| crystal | functional | remark | 0 K thermochemical limit for the reaction [eV] |
|---|---|---|---|
| electron-induced ion-pair dissociation of gaseous W(CO)(NO) into CO⁺ and W(NO)⁻ | CCSD(T)//ωB97X-D3(BJ) | not checked against measurements; some of this molecule's thresholds have a large triples correction; spin-contaminated; a ground state's spin is unsure | 13.68 |